Computed values

We ran DFT (PBEsol) on orthorhombic KNbO3 (remark: doubtful: a reported test of magnetic order or of stability may not show what is said of it) and found that its calculated band gap is 1.9 eV.
We ran mBJ on Li5HF4 in R-3m (+1.5% (0001) biaxial strain) and found that its mean electron effective mass is 0.93 electron masses.
We ran DFT (PBEsol) on TiVCu in Cmmm and found that its volume is 13 Å³ per atom.
We ran SCAN+rVV10 on V2CoNi2Si4 in P3m1 and found that its volume is 13 Å³ per atom.
We ran r²SCAN+D3(BJ) on C10H5ClO3 in P-1 (remark: doubtful) and found that its hole mass (harmonic mean over directions) is 6.490 m_e.
When TbOF in Cmme is calculated with PBEsol+U, the net magnetic moment is 0.0 μB per atom.
We ran DFT (PBEsol) on Sn3Zn3Se5Te in P4mm and found that its volume is 23 Å³ per atom.
We ran DFT (PBEsol) on SnZn4Se2Te3 in R3m and found that its density is 6.087 g/cm³, its mean distance to the nearest neighbour is 2.616 Å, its lattice constant a is 4.119 Å, its lattice constant c is 51.31 Å and its mean distance from the Zn site to its 6 nearest neighbours is 2.859 Å.
We ran RPA@r²SCAN on wurtzite MgTe and found that its energy relative to the P-3m1 structure is -73.32 meV/atom.
When scheelite-type LuVO4 (-1.2% (110) biaxial strain) is calculated with MACE-MPA-0 (machine-learned potential), the energy relative to the unstrained cell is 1.826 meV/atom and the mean in-plane stress, positive in tension is -2.037 GPa.
When D03 Mn3Ge is calculated with SevenNet-l3i5 (machine-learned potential), the volume is 12 Å³ per atom.
We ran HSE06+D3 on SnW2O8 in P-3m1 and found that its mean electron effective mass is 2.02 electron masses.
When Ca5PdCd4 in P4/mmm is calculated with OFR2 (remark: doubtful: it includes the strain energy of another functional's geometry), the formation energy is -0.4 eV per atom.
When HgZn4S2Te3 in Cm (-0.75% biaxial strain in the (001) plane) is calculated with HSE06 hybrid DFT, the volume is 26 Å³ per atom.
We ran HSE06 hybrid DFT on HfZrAg8 in C2/m (uniaxial strain ∥ [100]: +2.4%) (remark: doubtful) and found that its energy relative to the unstrained cell is 1.849 meV/atom.
We ran r2SCAN meta-GGA on CoPtNi3Al5 in I4mm (-3% (001) biaxial strain) and found that its calculated band gap is 0.0 eV.